[GLLB-SC] tungsten disulphide, nanosheet, under an in-plane biaxial strain of -0.5%: direction-averaged hole mass mh (harmonic mean) = 0.411 m_0